Simulation summary

Q: What does optB86b-vdW give for a bilayer of α-In2Se3-type Ga2Se3 (fourfold side down) on α-In2Se3-type Ga2Se3 (fourfold side up) midway between AcBbA BaAcB and AcBbA CbBaC stacking (sites labeled bottom to top, uppercase for anions and lowercase for cations) (remark: not checked against measurements; sensitive to the choice of valence shells)?
A: The energy relative to AcBbA BaAcB stacking is 12.95 meV per unit cell and the van der Waals gap (distance between facing atomic planes) is 3.331 angstrom.